Computed values

* Mg2ZrRh4Sn (space group P4/mmm): DFT (r2SCAN) electronic density of states at the Fermi level N(E_F) 0.26 per eV per atom
* InNiS2 (space group Cc): DFT (r2SCAN) electronic density of states at the Fermi level N(E_F) 0.20 per eV per atom
* Rh3YGe2 (space group P6_3/mmc): DFT (r2SCAN) electronic density of states at the Fermi level N(E_F) 0.36 per eV per atom
* Al8Pd4La (space group I4/mmm): DFT (r2SCAN) electronic density of states at the Fermi level N(E_F) 0.30 per eV per atom
* Ga4IrRh3 (space group P4/mmm): DFT (r2SCAN) electronic density of states at the Fermi level N(E_F) 0.37 per eV per atom
* Ag5PtPd2 (space group Pbam): DFT (r2SCAN) electronic density of states at the Fermi level N(E_F) 0.33 per eV per atom
* Sc4MgNi (space group F-43m): DFT (r2SCAN) electronic density of states at the Fermi level N(E_F) 0.97 per eV per atom
* ZnPd2Hf3 (space group P4mm): DFT (r2SCAN) electronic density of states at the Fermi level N(E_F) 0.54 per eV per atom
* BiPt10Y (space group Pmmm): DFT (r2SCAN) electronic density of states at the Fermi level N(E_F) 0.68 per eV per atom
* Y2Mg3Ni2 (space group C2/m): DFT (r2SCAN) electronic density of states at the Fermi level N(E_F) 0.61 per eV per atom
* Ag2Cu5Pd5 (space group P-1): DFT (r2SCAN) electronic density of states at the Fermi level N(E_F) 0.31 per eV per atom
* CrCo6Ga5 (space group Cmmm): DFT (r2SCAN) electronic density of states at the Fermi level N(E_F) 0.41 per eV per atom
* NiBi2TeO8 (space group Cmmm): r2SCAN+U electronic density of states at the Fermi level N(E_F) 0.20 per eV per atom
* TiDySi (space group P4/nmm): DFT (r2SCAN) electronic density of states at the Fermi level N(E_F) 0.41 per eV per atom
* Bi3AgBa4O12 (space group Im-3m): DFT (r2SCAN) electronic density of states at the Fermi level N(E_F) 0.077 per eV per atom
* GaZn2CoCa (space group P4/mmm): DFT (r2SCAN) electronic density of states at the Fermi level N(E_F) 0.35 per eV per atom
* Al2CuMn (space group P4/mmm): DFT (r2SCAN) electronic density of states at the Fermi level N(E_F) 0.30 per eV per atom
* VFe2Si (space group Fm-3m): DFT (r2SCAN) electronic density of states at the Fermi level N(E_F) 0.36 per eV per atom
* Ru2NbCa (space group P4/mmm): DFT (r2SCAN) electronic density of states at the Fermi level N(E_F) 0.36 per eV per atom
* Al2Ir2FeTi2Mg (space group P-4m2): DFT (r2SCAN) electronic density of states at the Fermi level N(E_F) 0.48 per eV per atom
* Ga2Sc6ON (space group Fm-3m): DFT (r2SCAN) electronic density of states at the Fermi level N(E_F) 0.53 per eV per atom
* Mn4ZrAs2 (space group P4_2/mnm): DFT (r2SCAN) electronic density of states at the Fermi level N(E_F) 0.72 per eV per atom
* Ag3OF (space group C2/m): DFT (r2SCAN) electronic density of states at the Fermi level N(E_F) 0.069 per eV per atom
* AgPdCa4 (space group P4/mcc): DFT (r2SCAN) electronic density of states at the Fermi level N(E_F) 0.63 per eV per atom
* CaCuP (space group P63/mmc): DFT (r2SCAN) electronic density of states at the Fermi level N(E_F) 0.037 per eV per atom
* ScYCa2 (space group P4mm): DFT (r2SCAN) electronic density of states at the Fermi level N(E_F) 0.95 per eV per atom
* SnAu2Y2 (space group P4/mbm): DFT (r2SCAN) electronic density of states at the Fermi level N(E_F) 0.36 per eV per atom
* TaZn (space group P4/mmm): DFT (r2SCAN) electronic density of states at the Fermi level N(E_F) 0.60 per eV per atom
* YAgAs2 (space group Pnma): DFT (r2SCAN) electronic density of states at the Fermi level N(E_F) 0.12 per eV per atom
* SnPtMg3 (space group C2/m): DFT (r2SCAN) electronic density of states at the Fermi level N(E_F) 0.32 per eV per atom
* IrScB4 (space group Pbam): DFT (r2SCAN) electronic density of states at the Fermi level N(E_F) 0.22 per eV per atom
* CrV3Ti2 (space group R-3m): DFT (r2SCAN) electronic density of states at the Fermi level N(E_F) 1.52 per eV per atom